Cd2GeSiP4 (space group I-4, No. 82) | HSE06 hybrid DFT | formation enthalpy -0.2 eV per atom
Hg5AgPd6 (space group P2/m, No. 10) | r2SCAN meta-GGA | formation enthalpy -0.2 eV per atom